Simulation summary

amorphous HfO2 between TiN(001) electrodes with 5.2 more O per nm², mean line of the regular Hf atoms 3 to 5.5 Å from the metal in the amorphous HfO2 in a stack by PBEsol on r²SCAN geometries (remark: one small model of the interface; the stack has a lower, rebuilt form; the frozen core made Hf's shifts 21% too large in test molecules) → RMS deviation of per-atom initial-state Hf 4f shifts from their mean 0.24 eV
HfO₂ (amorphous) contacted on both sides by Ti₃AlC(001), mean line of the regular Hf atoms 3 to 5.5 Å from the metal in the amorphous HfO2 in a stack by PBEsol on r²SCAN geometries (remark: one small model of the interface; the frozen core made Hf's shifts 21% too large in test molecules) → RMS deviation of per-atom initial-state Hf 4f shifts from their mean 0.31 eV
amorphous HfO2 on amorphous SiO2, mean line of the regular Hf atoms inside the amorphous HfO2 in a stack by PBEsol on HSE06 geometries (remark: one small model of the interface; the frozen core made Hf's shifts 21% too large in test molecules) → RMS deviation of per-atom initial-state Hf 4f shifts from their mean 0.26 eV
m-HfO₂(010) between two W(110) contacts (5.6 extra O/nm²), mean line of the regular Hf atoms 3 to 5.5 Å from the metal in the monoclinic HfO2(010) in a stack by PBEsol on r²SCAN geometries (remark: one small model of the interface; the frozen core made Hf's shifts 21% too large in test molecules) → RMS deviation of per-atom initial-state Hf 4f shifts from their mean 0.23 eV